- amorphous Al2O3 surface bearing 7.2 OH groups per nm², reaction Mo(cht)(CO)3 → Mo(cht)(CO)2* + CO (Mo(cht)(CO)3 = tricarbonyl(cycloheptatriene)molybdenum) at a full inhibitor layer of butylphosphonic acid (bound by BuPO3H2 + OH* → PC4H10O3* + H2O; 5.4 per nm²), 1.11 nm² cell, gas at 10 Pa: transition-state theory on HSE06-D3(BJ)//r2SCAN+rVV10 (remark: not checked against measurements; from a constrained structure, not a true saddle; one patch of a glass that a learned potential made; the final products' energy is unknown; the reference layer relaxed to a lower form; the slab has a lower form; with estimated vibrations) log10(net TOF / s⁻¹) at 150 °C, without competing reactions -159.1, log10(net TOF / s⁻¹) at 250 °C, without competing reactions -129.2, log10(net TOF / s⁻¹) at 350 °C, without competing reactions -108.8
- solid Hf(C5Me5)(C9H13N2)(Me)2 (C9H13N2 has SMILES CC(C)(C)N=Cc1ccc[n-]1), molecular crystal, space group P21/c, 4 formula units per primitive cell: rev-vdW-DF2 mean Hf–N bond distance 2.320 Å, mean Hf–C bond distance 2.445 Å, shortest intermolecular H···H distance 2.04 Å, min. intermol. C-H dist. 2.80 Å, min. intermol. N-H dist. 2.91 Å, min. intermol. Hf-C dist. 4.20 Å
- transfer of one fluorine atom from adsorbed MoF3 to the Mo/N-terminated β-Mo2N(001) surface to leave adsorbed MoF2: rev-vdW-DF2 Mo-F bond length in the transition state (breaking bond) 3.60 Å, ν_imag of the transition state (magnitude, slab frozen) 102 cm^-1, total net Bader charge of the adsorbed species in the TS geometry -1.34 e, ZPE correction to the forward barrier -0.03 eV
- AlH3(N(CH3)3)* → AlH3* + N(CH3)3* on Al/Co-terminated CoAl(110): harmonic transition-state theory on r2SCAN+rVV10//rev-vdW-DF2 (remark: the same calculation in rev-vdW-DF2 missed its lab check on barriers; it probably has a faster way to split; the slab's lower magnetic state isn't used) log₁₀ of the forward rate constant kf (s⁻¹) at 200 °C 5.3, log₁₀ of the forward rate constant kf (s⁻¹) at 300 °C 6.8, log₁₀ of the forward rate constant kf (s⁻¹) at 400 °C 7.9, log10 of the backward rate constant in site⁻¹ s⁻¹ at 300 °C and unit coverages 9.2, log10 of the fraction of gas-phase collisions with the surface that lead to reaction at 300 °C 0.0
- nitrogen substituting for oxygen in amorphous indium gallium oxide with In:Ga = 1:5, at an O site originally bonded to Ga at 1.82 Å, Ga at 1.85 Å, In at 2.13 Å: hybrid DFT (HSE06) (remark: a learned potential made the glass; not checked against measurements, and a related check on crystals missed; one site in one model) (−/+) CTL above the VBM 1.72 eV
- pair of neutral Te and I atoms in vacuum, lowest electronic state found, spin-unrestricted: scalar-relativistic r2SCAN expectation value of S² at a separation of 0.8 Å 3.76, expectation value of S² at a separation of 0.9 Å 1.76, expectation value of S² at a separation of 1 Å 0.76, expectation value of S² at a separation of 1.1 Å 0.76, expectation value of S² at a separation of 1.2 Å 0.76, expectation value of S² at a separation of 1.3 Å 0.76
- methylated silica glass (SiCOH) with three Si atoms for every two methyl groups (simulation cell Si27C18O45H54), reaction Si-O + CH3OH → Si-OCH3 + H-O of one molecule with one Si-O bond, at one 1.63 Å bond picked for a low transition state, with the attacked Si bonded to 4 O, and the leaving O to 2 Si at an angle of 134° to the bond: transition-state theory on r2SCAN+rVV10 (remark: not checked against measurements; the glass is a bond-switching model; may be several orders of magnitude too high; no tunnelling or back reaction) log₁₀ k (k in s⁻¹, from the reactant complex, 25 °C) -9.5, lg r at 25 °C (reaction frequency r per bond in s⁻¹, gas uptake equilibrated at 1 bar) -9.7
- elementary step *AlCl + *H → *Al + *HCl over Ir(111): r2SCAN+rVV10//rev-vdW-DF2 (remark: this method puts whole depositions too far uphill) reaction energy for separately adsorbed reactants and products 2.35 eV
- gas-phase ion-pair formation e⁻ + B(vinyl)2 → B(vinyl)⁺ + C2H3⁻ + e⁻: CCSD(T)//ωB97X-D3(BJ) (remark: not checked against measurements) thermodynamic threshold (T = 0 K) 11.79 eV
- F-terminated Si(100)-(2×1) (one F per dimer atom), etch step (*O)(*Si)(*SiF)SiF + HF(g) → (*Si)(*SiF)SiF2···*OH (HF adding across the Si-O back bond; O inserted in one of its back bonds), 1.18 nm² cell: HSE06-D3(BJ)//r2SCAN+rVV10 with a CCSD(T) cluster correction (remark: not checked against measurements) adsorption energy ΔE_ads of the unreacted species (more negative = more strongly bound) -0.34 eV, reaction energy from separated reactants to product 0.51 eV
- amorphous HfO2 with 6.7 OH per nm², surface O atom (bonded to 3 Hf; 3.9 Å below the adsorbate-free surface's top heavy atom) beside reacted HCl (split into Cl (on Hf) and H (on O)), coverage 0.84 per nm²: PBEsol ΔSCF on r2SCAN+rVV10 geometries (remark: its lab check passed, but had no case like this; one small patch, and a learned potential made the glass; other products may be lower) O 1s binding energy (referenced to the vacuum level of the adsorbate-free surface, calibrated to one measured line) 534.40 eV, oxygen 1s core-electron binding energy shift (ΔCEBE) from the same level in the substrate -0.11 eV
- clean (0001) facet of Ru, reaction HfCp(NMe2)3 → C11H22HfN3* + H* (by C-H scission; HfCp(NMe2)3 = (cyclopentadienyl)tris(dimethylamido)hafnium) at a full inhibitor layer of acetic acid (bound by AcOH → C2H3O2* + ½ H2; 7.6 per nm²), 1.57 nm² cell, gas at 10 Pa: transition-state theory on optB88-vdW//r2SCAN+rVV10 (remark: not checked against measurements; from a constrained structure, not a true saddle; the inhibitors move aside, over an unknown barrier; with estimated vibrations) Arrhenius activation energy referenced to the adsorbed state at 250 °C 4.57 eV, common logarithm of the forward reaction rate coefficient (per second, from the adsorbed state) at 250 °C -35.7, log10 of the reaction probability per impingement at T = 250 °C -48.4
- a-InGaZnO4, O atom (neighbours Zn at 1.97 Å (which has 2 O), Zn at 2.01 Å (4 O), In at 2.20 Å (6 O), In at 2.23 Å (6 O); 2.42 Å from the defect) at an O vacancy holding one H (charge -1; as H on metal; the missing O was bonded to 1 Ga and 2 Zn; nearest metals Ga at 1.7 Å, Zn at 1.9 Å, Zn at 2.1 Å, Ga at 3.2 Å and Ga at 3.6 Å): HSE06 on r2SCAN geometries (remark: such values missed their lab check; a learned potential made the glass; it may ionize in a larger cell; metals trap two of the electrons, and in HSE06 such forms are almost never as stable as charge +1) oxygen-17 quadrupolar coupling C_Q 2.94 MHz, electric field gradient asymmetry parameter 0.37
- wurtzite AlN with 8.33% Zn on the cation sublattice and 8.33% O on the anion sublattice, stress-free, one quasi-random Al44Zn4N44O4 cell: DFT (r2SCAN) √(C33^D/ρ) 10.60 km/s
- Cu2O(100) slab with 5.6 bridge-bonded OH per nm² (native Cu oxide model), reaction O-H* + Hf(NEtMe)4 → O-Hf(NEtMe)3* + HNEtMe (Hf(NEtMe)4 = tetrakis(ethylmethylamido)hafnium), 1.43 nm² cell, gas at 10 Pa: transition-state theory on r2SCAN+rVV10 (remark: this method missed its lab check on sticking probabilities; an upper limit; no saddle was found) log10(net TOF / s⁻¹) at 150 °C, without competing reactions 4.1, log10(net TOF / s⁻¹) at 250 °C, without competing reactions 4.1, log10(net TOF / s⁻¹) at 350 °C, without competing reactions 4.0, log10(net TOF / s⁻¹) at 450 °C, without competing reactions 4.0
- AlN (wurtzite), Ca content 16.7% and Hf content 16.7% of cation sites, (0001) film at +3% biaxial strain, one quasi-random Al32Ca8Hf8N48 cell: DFT-LDA (remark: not checked against measurements) a-axis length 3.376 Å, c-axis length 4.891 Å